Simulation summary

distorted cubic TaN(100) without adsorbates, surface Ta atom (bonded to 5 N, and to O of the adsorbate; 0.6 Å below the adsorbate-free surface's top heavy atom; one of 2 alike) beside intact adsorbed HCOOH, surface coverage 0.65 nm⁻² by RPBE ΔSCF on r2SCAN+rVV10 geometries (remark: its lab check passed, but had no case like this; the thin slab distorts; the surface is metastable, as it has a lower form; the slab is probably too thin, so it may be 0.4 eV off; at best metastable, as a reacted form is lower) → Ta 4f7/2 CLS relative to the substrate component -0.18 eV